First-principles data

DFT-r2SCAN run on HfPd5Te2 [I4/mmm] finished: ΔEf = -0.66 eV per atom
DFT-r2SCAN run on Os3Zr3GeP2 [P-62m, No. 189], (20-21) slab finished: specific surface energy = 2.00 J m⁻²